Crystal; Symmetry; System; expt.; Method; Remark; Result
ordered Zr₀.₂₅Ti₀.₇₅PtSi; Pm; neutral missing Pt atom (site 3 of 4), 24-site supercell; -; HSE06 hybrid DFT; -; electronic density of states near the Fermi level (within about 0.4 eV) 0.267 states/eV per atom
C15 ZrMo₂; Fd-3m; -; -; HSEsol; -; electronic density of states near the Fermi level (within about 0.4 eV) 0.409 states/eV per atom
K₂LiScCl₆; I4/m; (100)-oriented surface, 6.9 Å thick; -; DFT (PBEsol); -; E_vac − E_CBM 2.51 eV
RbHS; Cmcm; (100) surface, 9.8 Å film; -; DFT (PBEsol); -; specific surface energy 0.18 J/m^2
yuanjiangite (AuSn); -; Y-on-Sn substitution, dopant: Y, 25%; -; r2SCAN meta-GGA; -; electronic density of states near the Fermi level (within about 0.4 eV) 0.407 states/eV per atom
ordered W₀.₂₅Mo₀.₇₅Se₁.₅Te₀.₅; Pm; Sb-on-Te substitution (next to 2 Mo and 1 W), 1 of 4 replaced; -; r2SCAN+rVV10; -; "computed widest DOS gap near the Fermi level E_F 0.541 eV; computed occupied-unoccupied gap 0.000 eV"
RbK₂H₂F; I4/mmm; (100)-oriented surface, 7.9 Å thick; -; HLE17; -; E_vac − E_CBM 1.03 eV
LaRu₂Ga₃; P6/mmm; Si-on-Ga substitution, 1 of 18 replaced; -; PET-MAD-S 1.6 (machine-learned potential); -; energy of substitution -0.29 eV
La₅Ga₂; Ibam; (010)-oriented surface, 15.0 Å thick; -; HSE06 hybrid DFT; -; computed energy gap 0.00 eV
MnFeAl2; -; (110) film, about 8 Å thick, with Cr for the outermost Fe; -; DFT (PBEsol); -; E_vac − E_F 4.63 eV
AsSeCl; -; neutral As-on-Se antisite in a sheet, 36-atom cell; -; r2SCAN meta-GGA; doubtful; net spin magnetization integrated over the cell 1 μB
ordered Sr₀.₂₅Ca₀.₇₅HfSb₂; R-3m; -; -; DFT-LDA; doubtful: it includes the strain energy of another functional's geometry; heat of formation -0.78 eV atom⁻¹
ordered Hf₀.₂₅Zr₀.₅Ti₀.₂₅S₂; -; neutral missing S atom (site 8 of 8) in a sheet, 36-site supercell; -; r2SCAN+D3(BJ); doubtful; E_vac − E_F 5.25 eV
NbNi₃; -; thin film exposing the (0001) face, t ≈ 13 Å, outermost Nb atoms replaced with V; -; r2SCAN meta-GGA; doubtful; E_vac − E_F 4.99 eV
Mg4Sc3Ag; P4/mmm; Cd substituting for Sc (14-fold site), 1 in 12; -; r2SCAN+D3(BJ)-ATM; -; energy of substitution -0.13 eV
Au5Cu4Ga2; C2/m; -; -; GAM; -; electronic density of states near the Fermi level (within about 0.4 eV) 0.274 states/eV per atom
ordered Mg₀.₅Zn₀.₅SiP₂; I-4; -; -; PET-OMat-S (machine-learned potential); -; average volume per atom 20.3 Å^3/atom
SnBr₂; P-3m1; atomically thin sheet, thickness of 4 layers; bulk SnBr2 (Pnma): band gap 3.4 eV; r2SCAN+rVV10; -; computed energy gap 2.21 eV
Sc5AsTe5; C2/m; -; -; PET-OMat-S (machine-learned potential); -; average volume per atom 26.5 Å^3/atom
Ba₂Fe₂OSe₂F₂; I4/mmm; (100)-oriented surface, 4.1 Å thick; -; DFT (PBEsol); -; maximum local spin moment 3.199 μB
Ti3Co3RuAl; C2221; -; -; PBEsol+DMFT; -; "largest local d moment surviving at long times in the paramagnet 0.410 μB; largest instantaneous d-shell magnetic moment 1.587 μB; quasiparticle mass renormalization 1.573"
Ag₄Sn; I4/m; -; -; SOGGA; -; computed energy gap 0.00 eV
thortveitite-type Y₂Si₂O₇; -; Cr-on-Si substitution, dopant: Cr, 16.7%; -; r2SCAN+rVV10; -; "net spin magnetization integrated over the cell 2 μB; maximum local spin moment 1.468 μB"
NbVN₂; Imm2; (100)-oriented surface, 8.5 Å thick; -; DFT (PBEsol); -; "mean nearest-neighbor separation 2.052 angstrom; film thickness (nucleus to nucleus) 7.070 angstrom; minimum interatomic distance 1.950 angstrom"
ordered In₀.₅Ga₀.₅Se₀.₈₇₅Te₀.₁₂₅; Pm; -; -; SevenNet-0+D3(BJ) (machine-learned potential); -; bulk modulus 31 GPa
BeZn3Se3S; R3m; -; -; OFR2; -; average volume per atom 20.2 Å^3/atom
RuIr7; Fm-3m; Pt substituting for Ir (next to 12 Ir), 1 in 28; -; r2SCAN meta-GGA; -; electronic density of states near the Fermi level (within about 0.4 eV) 0.921 states/eV per atom
CaZn4Si3; P4/mmm; neutral Ca vacancy, 32-atom cell, from the pure elements; -; DFT (PBEsol); -; E_f 2.55 eV
FeCo₂Ge; Fm-3m; -; -; DFT (PBEsol); -; "electronic density of states near the Fermi level (within about 0.4 eV) 1.171 states/eV per atom; spin polarisation in the vicinity of the Fermi level -69.26 %; maximum local spin moment 2.730 μB; E_MAE (easy axis > 0) 0.000 meV atom⁻¹; E_MCA/V (easy axis positive) 0.000 MJ/m³; orbital part of the moment on the most strongly magnetic element 0.070 μB"
Ba₃SrTa₂O₉; P-3m1; Cs-on-Ba substitution (12-fold site), dopant: Cs, 11.1%; -; r2SCANh; doubtful: the k-mesh, or the interpolation on it, may be too coarse; "computed widest DOS gap near the Fermi level E_F 4.195 eV; computed occupied-unoccupied gap 0.191 eV"
Rb₂NiSb₂; Cmcm; -; -; SevenNet-0 (machine-learned potential); -; lowest optical phonon frequency at Γ (imaginary shown as negative) -28.82 cm⁻¹
AuPS₂; -; neutral S antisite on the P site in a sheet, 32-site supercell; -; N12-SX; -; "computed widest DOS gap near the Fermi level E_F 1.473 eV; net spin magnetization integrated over the cell 0.998 μB; maximum local spin moment 0.184 μB"